Simulation summary

HSE06 gives Cu2HPO4 in P1 (remark: doubtful: it includes the strain energy of another functional's geometry) a ΔEf of -1.39 eV per atom.
vdW-DF predicts that TaPt6Sn in P4/mmm, tetragonal has a ΔEf of -0.48 eV per atom.
As measured, CaSiF6 (tetragonal) has a formation enthalpy of -3.659 eV/atom (298.15 K). optPBE-vdW gives CaSiF6 in R-3, rhombohedral a ΔEf of -3.62 eV per atom.
HSE06+D3(BJ) gives Ta2ReS4Se2 in P3m1, trigonal (remark: doubtful: it includes the strain energy of another functional's geometry) a ΔEf of -0.87 eV per atom.
r2SCAN gives MgPd4Au4 in I4/mmm, tetragonal a ΔEf of -0.31 eV per atom.
PBEsol gives NaAgO2 in Pmmm a ΔEf of -0.70 eV per atom.
BEEF-vdW gives Ba2IrHgN in P4/mmm, tetragonal a ΔEf of -0.54 eV per atom.
mBEEF gives Pt2NiCuAl6 in Amm2 (remark: doubtful: it includes the strain energy of another functional's geometry) a ΔEf of -0.71 eV per atom.
PBEsol gives Rh2Co in C2/m, monoclinic a ΔEf of 0.06 eV per atom.
PET-OMat-S (machine-learned potential) predicts that Fe2Mn in Cmcm, orthorhombic has a ΔEf of 0.04 eV per atom.
RPA@r2SCAN gives MgLa2HfO6 in R-3, rhombohedral a ΔEf of -3.60 eV per atom.
optB88-vdW predicts that ordered LiTaSe1.5S0.5 in P3m1, trigonal (remark: doubtful: it includes the strain energy of another functional's geometry) has a ΔEf of -1.13 eV per atom.
LAK predicts that Au7AgPdSn3 in Imm2, orthorhombic (remark: doubtful: it includes the strain energy of another functional's geometry) has a ΔEf of 0.05 eV per atom.
PBEsol predicts that Cs2NaRhF6 in Fm-3m, cubic has a ΔEf of -2.36 eV per atom.
PBEsol gives Na4CdZnSn2 in C2/m a ΔEf of -0.16 eV per atom.
PBEsol gives Sc2Fe2CSn2 in C2/m, monoclinic (spins ferromagnetic) a ΔEf of -0.42 eV per atom.
r2SCAN+D3(BJ) predicts that WTa2S2Se4 in Cm has a ΔEf of -0.95 eV per atom.
LDA gives Hf3Pt2FeAl3 in P-62m, hexagonal (remark: doubtful: it includes the strain energy of another functional's geometry) a ΔEf of -0.84 eV per atom.
MS-PBEl gives PtNi2Ga in I-4m2, tetragonal a ΔEf of -0.39 eV per atom.
LDA predicts that ordered InTe0.5S0.5 in Ima2, orthorhombic (remark: doubtful: it includes the strain energy of another functional's geometry) has a ΔEf of -0.31 eV per atom.
Measurements on VSi2 (P6222) find a formation enthalpy of -30 kcal/mol (298 K). RPA@PBEsol predicts that VSi2 in Fm-3m, cubic (remark: doubtful: it includes the strain energy of another functional's geometry) has a ΔEf of 0.31 eV per atom.
vdW-DF-cx gives Bi2Sn3As6 in R3m, rhombohedral (remark: doubtful: it includes the strain energy of another functional's geometry) a ΔEf of -0.05 eV per atom.
r2SCAN+D3(BJ) gives V2ReS3Se3 in Cm, monoclinic a ΔEf of -0.87 eV per atom.
SevenNet-l3i5 (machine-learned potential) predicts that Cd2SnO4 in Pbam has a ΔEf of -1.32 eV per atom.
r2SCAN gives AuInSn4 in I-4m2, tetragonal a ΔEf of 0.08 eV per atom.
r2SCAN predicts that TiTa2Mo5 in I4/mmm, tetragonal has a ΔEf of -0.14 eV per atom.
RPA@r2SCAN gives WFe5 in P-62m, hexagonal (remark: doubtful) a ΔEf of 0.16 eV per atom.
MACE-MPA-0 (machine-learned potential) gives SrHfSe3 in Cmcm, orthorhombic a ΔEf of -1.55 eV per atom.
PBEsol gives La2FeCdO6 in R-3, rhombohedral (remark: doubtful) a ΔEf of -2.38 eV per atom.
SCAN+rVV10 predicts that IrNiCu2 in C2/m, monoclinic (remark: doubtful: it includes the strain energy of another functional's geometry) has a ΔEf of 0.05 eV per atom.
r2SCAN+D3(BJ) predicts that ordered AlGaS0.5Se2.5 in P-3m1, trigonal has a ΔEf of -0.75 eV per atom.
r2SCAN+rVV10 predicts that LiSnAs in R-3m, rhombohedral has a ΔEf of -0.44 eV per atom.